Formula  Functional  Remark  Segregation energy from the same defect in bulk NiSi (negative if bound) [eV]
in-plane diffusion of the O interstitial within the (111) twin boundary in MnP-type NiSi  DFT-PBEsol  not checked against measurements; some host atoms leave their sites in the lowest form  -1.67